First-principles data

r²SCAN gives Ba₄Nd₂Cu₅TaO₁₄ (Pmm2, #25) a volume per atom of 14.3 A^3/atom.

r²SCAN predicts that a (101) slab of Ba₁₂Sr₄Ca₇BeMo₈O₄₈ (Cm, #8) (remark: may be polar) has a surface energy of 1.04 J/m².

r2SCANh predicts that Sr₁₅SnW₈O₄₀ (P1, #1) has an E_form of -2.87 eV atom⁻¹.

r2SCAN+rVV10 gives CsNb₄Si₄Sb₄ (Cmmm, #65) a magnetic moment per atom of 0.00 μ_B/atom.

r2SCANh predicts that TiGe₂₃N₃₂ (C2/m, #12) has a bandgap calculated with spin–orbit coupling (SOC) of 2.93 eV, a theoretical density of 6.53 g cm⁻³ and a formation energy with respect to competing phases of 127 meV per atom.

r2SCAN+U gives Ti₂O₃ (titanium sesquioxide) (Cc, #9) a magnetic moment per atom of 0.00 μ_B/atom.

r²SCAN predicts that ordered Ag₂ZnBr₃.₅Cl₀.₅ (P-43m, #215) has a theoretical density of 5.25 g cm⁻³, a formation energy with respect to competing phases of 27 meV per atom and an E_coh per atom of 2.50 eV atom⁻¹.

GGA-PBEsol gives Nb₁₆Co₁₆GaGe₁₅ (P-42m, #111) a shear modulus of elasticity of 100 GPa and an elastic modulus of 256 GPa.

r²SCAN predicts that NH₄CuAl₂(NH₃)F₈ (P1, #1) has an E_form of -2.04 eV atom⁻¹.

r²SCAN predicts that KErS2 (R-3m) (remark: 4f moments left out) has a magnetic moment per atom of 0.00 μ_B/atom.

r²SCAN predicts that TbFeSi₂ (P2₁/m, #11) (remark: 4f moments left out) has a magnetic moment per atom of 0.00 μ_B/atom.

r²SCAN predicts that La4Os12Ir3As49 (R3) has a shear modulus of elasticity of 90 GPa and an elastic modulus of 223 GPa.

r²SCAN gives LaCuSi (P6₃/mmc, #194) a theoretical E_g of 0.00 eV.

r²SCAN gives Tl₂Hf₅N₄ (R-3m, #166) a theoretical density of 13.72 g cm⁻³, an E_coh per atom of 6.35 eV atom⁻¹ and a DOS(E_F) of 0.296 per eV per atom.

r²SCAN gives ordered Ta₀.₅Nb₀.₅V₈N₉ (P-6m2, #187) a volume per atom of 8.8 A^3/atom.

r2SCAN+U predicts that Tm₂Ni₂O₇ (Fd-3m, #227) has a shear modulus of elasticity of 126 GPa and an elastic modulus of 317 GPa.

r²SCAN gives NaAgMgSiO4 (Pc) a shear modulus of elasticity of 36 GPa and an elastic modulus of 96 GPa.

r²SCAN gives a (10-11) slab of CaLaO₂ (R-3m, #166) a surface energy of 0.99 J/m².

HSE06 with spin-orbit coupling gives Te₄S₅ (C2, #5) an E_g,dir − E_g (HSE06+SOC) of 0.35 eV and a HSE06 band gap reduction due to spin-orbit coupling of 0.18 eV.

an optimally tuned hybrid with spin-orbit coupling gives Na₂LiBiO₄ (P2/c, #13) a theoretical E_g of 3.43 eV.

r²SCAN predicts that a (101) slab of In₄Sn₃Ta₃S₂₀ (P1, #1) has a surface energy of 0.12 J/m².

r2SCAN+rVV10 gives the (10-2) surface of HfGe7Si4Se24 (P1) (remark: may be polar) a surface energy of 0.62 J/m².

r²SCAN gives LiRu (P-3m1, #164) a volume per atom of 15.0 A^3/atom.

r²SCAN predicts that a (02-21) slab of Sr₂Pd₂Au₁₅ (R-3m, #166) has a surface energy of 0.97 J/m².